Simulation summary

When interstitial C impurity at an asymmetric Σ27 grain boundary in fcc Cu, (1 -4 1)/(-11 -4 5), misorientation 35.4° (MLIP stability rank 35/65 (rank 1 most stable), solute coverage 1.23 atoms/nm²) is calculated with GGA-PBEsol (remark: not checked against measurements), the segregation energy from its most stable site in bulk Cu (negative if bound) is -0.47 eV.